Simulation summary

| Crystal | Space group | Theory | Remark | Calculated band gap [eV] |
|---|---|---|---|---|
| Tm(OH)3 | #161 | HSE06 | 4f levels left out | 6.19 |